Calculated properties

| formula | space group | method | remark | E_mix (ref. In₂AsSb and Al₂AsSb, both P4̄m2) [meV per atom] |
|---|---|---|---|---|
| ordered Al₀.₅In₀.₅As₀.₅Sb₀.₅ | Pmm2 | PBEsol | - | 9.646 |
| Al3InAs2Sb2 | Fmm2 | HSE06 | doubtful: it includes the strain energy of another functional's geometry | 3.018 |